Calculated properties

Formula	System	Theory	Remark	Result
amorphous Si3N4 with surface densities of 4.3 NH2 and 4.3 NH per nm²	reaction N-H* + WOCl4 → N-WOCl3* + HCl, 1.16 nm² cell, gas at 10 Pa	transition-state theory on r²SCAN+rVV10	this method missed its lab check on sticking probabilities; includes a surface proton's move; its edge-sharing tetrahedra may be unusually reactive; one patch of a glass that a learned potential made; the saddle may be that of another motion; the slab has a lower form	Arrhenius activation energy of the reaction from the adsorbed state at 250 °C 1.31 eV; base-10 logarithm of the Arrhenius A factor for reaction from the adsorbed precursor state in s⁻¹ at 250 °C 15.7; log10 of the rate constant from the adsorbed state in s⁻¹ at 250 °C 3.0
amorphous SiO2 with 4.1 OH/nm²	reaction Ru(PhEt)(Et-chd) → Ru(PhEt)* + Et-chd (Ru(PhEt)(Et-chd) = (1-ethyl-1,4-cyclohexadiene)(ethylbenzene)ruthenium) at a full inhibitor layer of (dimethylamino)trimethylsilane (bound by SiMe3(NMe2) + H* → SiC3H9* + C2H7N; 2.8 per nm²), 1.45 nm² cell, gas at 10 Pa	transition-state theory on rev-vdW-DF2//r²SCAN+rVV10	not checked against measurements; a higher saddle may lie on the way; crowded by its periodic images; from a constrained structure, not a true saddle; one patch of a glass that a learned potential made; the constraint may raise the top; the slab has a lower form; the top is only rough; with estimated vibrations	Arrhenius activation energy of the reaction from the adsorbed state at 250 °C 4.26 eV; log10 of the rate constant from the adsorbed state in s⁻¹ at 250 °C -28.0
clean Ru(0001) surface	reaction benzotriazole → C6H5N3* (with its ring open), 1.01 nm² cell, gas at 10 Pa	transition-state theory on r²SCAN+rVV10	this method missed its lab check on sticking probabilities	Arrhenius activation energy of the reaction from the adsorbed state at 250 °C 0.18 eV; base-10 logarithm of the Arrhenius A factor for reaction from the adsorbed precursor state in s⁻¹ at 250 °C 13.4; log10 of the rate constant from the adsorbed state in s⁻¹ at 250 °C 11.6; common logarithm of the rate coefficient for the reverse process (per second) at 250 °C -2.9; base-10 logarithm of the reactive sticking coefficient, 250 °C 0.0
clean (100)-oriented TiN surface	reaction Ru(EtCp)(dmpd) → Ru(dmpd)* + EtCp* (Ru(EtCp)(dmpd) = (2,4-dimethylpentadienyl)(ethylcyclopentadienyl)ruthenium) at a full inhibitor layer of 3-hexyne (bound by hexyne → C6H9* + ½ H2; 2.8 per nm²), 1.78 nm² cell, gas at 10 Pa	transition-state theory on rev-vdW-DF2//r²SCAN+rVV10	not checked against measurements; a surface atom is drawn up, over an unknown barrier; from a constrained structure, not a true saddle; with estimated vibrations	Arrhenius activation energy of the reaction from the adsorbed state at 250 °C 5.19 eV; log10 of the rate constant from the adsorbed state in s⁻¹ at 250 °C -36.1; base-10 logarithm of the reactive sticking coefficient, 250 °C -49.0